| Compound | Symmetry | Theory | Remark | Result |
|---|---|---|---|---|
| tetragonal Cu$_{4}$Si$_{5}$O$_{12}$ | I$\bar{4}$ | r2SCAN | - | shear modulus 10 GPa; Young's modulus 27 GPa |
| (110) tetragonal RbAlTe$_{2}$ surface | I$\bar{4}$2d | r2SCAN+rVV10 | - | ionization potential 5.21 eV |
| orthorhombic LiCrSiO$_{4}$ | Cmcm | r2SCAN+U | - | calculated band gap 2.76 eV |
| tetragonal Ca$_{5}$Pd$_{2}$As | I4/mcm | r2SCAN | - | energy of formation -0.78 eV per atom |
| InGa3Sb3As | P3m1 | r2SCAN+rVV10 | - | energy of formation -0.24 eV per atom |
| hexagonal Ba$_{3}$Hf$_{3}$O$_{6}$(BO$_{3}$)$_{2}$ | P$\bar{6}$2m | r2SCAN | - | energy of formation -3.43 eV per atom |
| cubic Y$_{3}$Sc$_{2}$Ga$_{3}$O$_{12}$ | Ia$\bar{3}$d | r2SCAN | - | energy of formation -3.26 eV per atom |
| monoclinic Hg7LiMg7S8Se8Tc | Pm | r2SCAN+rVV10 | - | energy of formation -0.82 eV per atom |
| orthorhombic GdSc$_{23}$Te$_{12}$S$_{24}$ | Pmm2 | r2SCAN+rVV10 | the magnetic order is undecided | net moment 0.12 μB per atom |
| orthorhombic Hf$_{10}$Ta$_{2}$Be$_{4}$HgSi$_{8}$Te$_{4}$ | Cmmm | r2SCAN+rVV10 | - | density 9.42 g/cm³; energy above competing phases 52 meV/atom; cohesive energy 5.85 eV/atom; states at Fermi level 0.29 per eV per atom |
| Mn2FeGa3 | P4/mmm | r2SCAN | - | shear modulus 64 GPa; Young's modulus 162 GPa |
| cubic Fe$_{2}$CoPt | Fm$\bar{3}$m | r2SCAN | - | energy of formation -0.17 eV per atom |
| LiB24N24 | P-31m | r2SCAN+D4 | the magnetic order is undecided | largest atomic moment 0.08 μB; magnetisation 0.03 T |
| (11$\bar{1}$) monoclinic B$_{6}$AsP$_{5}$ surface | C2 | r2SCAN | may be polar | surface energy 2.22 J/m² |
| rhombohedral Be$_{3}$B$_{13}$N$_{15}$ | R3m | DD-RSH-CAM | - | calculated excess of the least direct gap over the band gap by DD-RSH-CAM 0.02 eV |
| (11$\bar{3}$) monoclinic Ni$_{4}$Pt$_{5}$ surface | C2/m | r2SCAN | on (11−3), O next to Ni and Pt, H to Pt | energy of H2O's fragments side by side in r2SCAN -0.64 eV |